Simulation summary

1. CuGa2AsS2 (space group I-4m2): GW (G₀W₀@r2SCAN) computed band gap Eg 0.7 eV
2. Zr2MgAl (space group Pmmm): DFT-PBEsol ρ(300 K) 32 μΩ-cm